DFT results

## gaseous CH3⁺, singlet, cation of: methyl radical
ωB97X-D3(BJ) results
r(C-H) (center to ligand): 1.093 angstrom
H–C–H interatomic angle: 120 °

## zb-GaN:Sc with Sc on 25% of cation sites, stress-free, one quasi-random Ga36Sc12N48 cell
DFT-LDA results
cell length a: 4.544 angstrom

## hydrogenated amorphous silicon-carbon alloy (a-SiC:H) with 42 at.% H (model composition Si40C44H60), reaction Si-H + HCl → Si-Cl + H2 of one molecule with one Si-H bond, at one 1.49 Å bond picked for a low transition state and for a low product, with the attacked Si bonded to 1 H and 3 C, and the leaving H to 1 Si
rev-vdW-DF2 on r²SCAN+rVV10 geometries results
remark: the same calculation in r2SCAN+rVV10 missed its lab check on reaction energies; the glass is a bond-switching model
energy change on reaction (starting from the free gas and the empty glass, by-product lost to the gas phase, negative if energetically favoured): -1.09 eV

## gallium nitride, Ir(i) center, net spin 0 μB at charge +1 and 1 μB at charge 0
HISS results
remark: a lower electronic state was found; such barriers missed their lab check, and real ones can be far lower
hole capture barrier E_b (classical, CCD, initial charge state q = 0): 1.32 eV
Marcus barrier for hole capture in charge state 0: 0.39 eV

## clean Cu(111) surface, reaction Hf(NMe2)4 → C8H23HfN4* + H* (by C-H scission; Hf(NMe2)4 = tetrakis(dimethylamido)hafnium) at a full inhibitor layer of hexafluoroacetylacetone (enol) (bound by Hhfac → C5HO2F6* + ½ H2; 2.7 per nm²), 1.48 nm² cell, gas at 10 Pa
transition-state theory on optB88-vdW//r²SCAN+rVV10 results
remark: not checked against measurements; the inhibitors move aside, over an unknown barrier; with estimated vibrations
Arrhenius activation energy of the reaction from the adsorbed state at 250 °C: 0.93 eV
log10(k/s⁻¹) from the adsorbed state at 250 °C: 1.0
log10(k_rev/s⁻¹) at 250 °C: 7.8
log10 of the reactive uptake coefficient at 250 °C: -11.2

## α-cristobalite SiO2(101) with 4.9 single silanols per nm², etch step (*O)SiF3 + H2O(g) → *OH + SiF3(OH)(g) (H2O breaking the last Si-O back bond; once the site has reacted with 2 HF), 1.63 nm² cell
RPBE//r²SCAN+rVV10 results
remark: not checked against measurements
binding energy of the reactant on the surface before reaction (negative if bound): -0.26 eV
ΔE_rxn (separated reactants → separated products): -0.14 eV
ΔE_rxn (separated reactants → adsorbed products, before desorption): -0.21 eV
desorption energy (E_des) of the gas-phase product: 0.07 eV

## F on O's site in amorphous In-Ga-Zn oxide (In:Ga:Zn = 10:1:1), at an O site originally bonded to In at 2.07 Å, In at 2.10 Å, In at 2.16 Å, Fermi level at the conduction band minimum, against ½F2 and ½O2
DD-PBE0 results
remark: a learned potential made the glass; not checked against measurements; one site in one model
E_f (q = +1): -1.28 eV

## bare Mo(110), C atom (in C10H14CuO4; bonded to O and 2 C, and to 2 Mo of the surface) of the adsorbed product of the step Cu(acac)2 → Cu(acac)* + acac*, coverage 0.89 per nm²
r²SCAN ΔSCF on r²SCAN+rVV10 geometries results
remark: not checked against measurements; the product may have lower forms
ΔBE(C 1s) vs. C bonded to 4 H in gas-phase CH4, after adding the work function Φ of the adsorbate-free surface: -0.70 eV
initial-state component of the C 1s XPS chemical shift with respect to C coordinated by 4 H in gaseous CH4, after addition of the adsorbate-free substrate's work function: 3.65 eV
C 1s binding-energy shift due to final-state effects, relative to carbon bonded to 4 hydrogen atoms in gaseous CH4, after adding the work function of the surface without adsorbates: -4.35 eV

## dissociation of adsorbed SiH3Br into SiH2Br* and H* on Si-terminated NbSi2(10-12)
harmonic transition-state theory on rev-vdW-DF2 results
remark: this method missed its lab check on barriers; it probably has a faster way to split
log10 of the reverse rate constant in s⁻¹ at 300 °C, per site at unit coverages: 8.2
log10 of the reactive uptake coefficient per gas-surface collision at T = 300 °C: 0.0

## isolated Ni⁰–Rb⁰ atom pair, lowest electronic state found, classical scattering by the repulsive part of the potential, by centre-of-mass energy
scalar-relativistic r²SCAN results
remark: not checked against measurements
MTCS at 100 eV: 3.69 Å²
MTCS at 300 eV: 2.36 Å²
MTCS at 1000 eV: 1.34 Å²
MTCS at 3000 eV: 0.691 Å²

## the gas-phase dissociative electron attachment e⁻ + SiH3(SiMe3) → SiH2(SiMe3) + H⁻
ωB97M-V//ωB97X-D3(BJ) results
remark: not checked against measurements
thermochemical onset at 0 K: 3.01 eV

## bare amorphous InGaZnO4, intact adsorbed SiH3(NiPr2), coverage 0.86 per nm²
r²SCAN on r²SCAN+rVV10 geometries results
remark: one small patch, and a learned potential made the glass; partly dissociated, with a bond stretched by over 18%; at best metastable, as a reacted form is lower; a bond of the surface opens
vacuum level (VL) shift due to the adsorbate, referenced to the adsorbate-free surface: -1.47 eV

## gas-phase reaction PH2(NHtBu) → PH2 + NHtBu
PBE0-D3(BJ) results
P-N bond length to the leaving ligand in the reactant: 1.692 angstrom
overall Wiberg-Mayer bond order between the leaving ligand and the rest of the complex: 0.99
relaxed force constant of the cleaved bond, before cleavage: 377 N/m
Bader fragment charge of the leaving ligand before dissociation: -0.69 e
non-ZPE-corrected dissociation energy to fragments in their unrelaxed geometries: 319 kJ/mol

## gas-phase dissociation ZnMe(dmae) → Zn(dmae) + CH3, dmae: 2-dimethylaminoethoxo
B2GP-PLYP-D3(BJ)//ωB97X-D3(BJ) results
remark: not checked against measurements
0 K bond dissociation energy: 3.12 eV

## amorphous HfF4 model, reaction Hf* + 4 F* + PMe3(g) → Hf vacancy + HfF4(PMe3)(g) at a top Hf atom (originally bonded to 6 F), 1.39 nm² cell
HSE06-D3(BJ)//r²SCAN+rVV10 results
remark: not checked against measurements; one site of one small amorphous model
energy change of the overall reaction per etched atom: 1.75 eV

## gas-phase reaction Si(CH3)2(N(CH3)2)2 + HOSiH2OSiH2OH → Si(CH3)2(N(CH3)2)(OSiH2OSiH2OH) + HN(CH3)2, second reactant: a molecular model of a pair of neighbouring silanols; surface modeled: silica
ωB97X-D3(BJ) results
internuclear separation of the reacting Si–N bond in the first reactant: 1.73 angstrom
Mayer bond order of the reacting Si-N bond in the first reactant: 1.09
Hirshfeld stockholder charge of the first reactant's silicon atom: 0.43 e
bond distance d(H–O) (reactant 2, reacting bond): 0.97 angstrom
Mayer bond order of the second reactant's reacting hydrogen–oxygen bond: 0.93

## amorphous In-Ga-Zn-O (In:Ga:Zn = 2:1:2), O atom (neighbours Ga at 1.80 Å (which has 4 O), Zn at 2.04 Å (5 O), In at 2.07 Å (6 O); 2.8 Å from the defect) at interstitial H (charge -1; as H on metal; nearest metals Zn at 1.7 Å, In at 1.8 Å, In at 2.4 Å, In at 3.1 Å and Zn at 3.6 Å)
DFT (r2SCAN) results
remark: not checked against measurements; a learned potential made the glass; usually not the lowest form at this charge; without the cell's charged background, about 0.2 eV higher per unit of positive charge; with the core hole its sign may differ
initial-state O 1s binding energy relative to the average for oxygen in the defect-free film: -0.95 eV
initial-state O 1s core-level binding energy shift relative to the same atom in the defect-free structure: -0.44 eV

## Σ3 (112)[1-10] symmetric tilt grain boundary in fcc Ir
r²SCAN + Landauer transport results
remark: this method missed its lab check
RA product: 0.578 fΩ m²
average electron reflection coefficient: 53.6 %
Landauer conductance per unit area: 0.9264 ×10¹⁵ S/m²

## interstitial O in amorphous Ga-Zn-O with an Ga/Zn atomic ratio of 1/2, at a site where it rests at charge 0 as a peroxide ion, with O bonded to Ga at 1.90 Å, Zn at 2.08 Å, and O bonded to Zn at 1.92 Å, Zn at 1.98 Å
HSE06 (relaxed in HSE06) results
remark: a learned potential made the glass; not checked against measurements, and a related check on crystals missed; one site in one model; a lower form of another sort isn't counted
effective correlation energy U: -1.08 eV

## adsorbed BH2N(C(CH3)(NCH3))(CH3) on the (10-15) surface of ruthenium
RPBE//rev-vdW-DF2 results
remark: the same calculation in rev-vdW-DF2 missed its lab check
E_ad (negative = bound): -1.53 eV
E_form using BH3, NH3, CH4 and H2 gases as references: 2.52 eV

## single Ti adatom on the Ti(0001) surface, unreacted with the surface
r²SCAN+rVV10 results
remark: this method missed its lab check; the slab's magnetism may be an artefact
−E_ads, relative to the free atom (positive for stable adsorption): 4.20 eV

## the gas-phase reaction InCl(OiPr)2 → In(OiPr)2 + Cl
PBE0-D3(BJ) results
remark: not checked against measurements
bond-breaking enthalpy at 298 K: 364.3 kJ/mol
ΔrS(298 K, 1 bar): 135 J/(mol K)

## amorphous indium zinc oxide with an atomic In:Zn ratio of 1:1, Zn atom (bonded to 4 O; 2.47 Å from the defect) at an O vacancy (charge +2; the missing O was bonded to 1 In and 3 Zn; nearest metals Zn at 2.3 Å, Zn at 2.3 Å, Zn at 2.5 Å, In at 2.5 Å and Zn at 3.0 Å)
HSE06 on r²SCAN geometries results
remark: such values missed their lab check; a learned potential made the glass
⁶⁷Zn NQCC (C_Q): 45.4 MHz

## isolated Al⁰–Ru⁰ atom pair, lowest electronic state found
scalar-relativistic r²SCAN results
excitation energy from the lowest to the next electron configuration found at 0.7 Å: 0.63 eV
excitation energy from the lowest to the next electron configuration found at 0.8 Å: 0.71 eV
excitation energy from the lowest to the next electron configuration found at 0.9 Å: 0.15 eV
excitation energy from the lowest to the next electron configuration found at 1 Å: 0.87 eV
excitation energy from the lowest to the next electron configuration found at 1.3 Å: 0.20 eV
excitation energy from the lowest to the next electron configuration found at 1.4 Å: 0.47 eV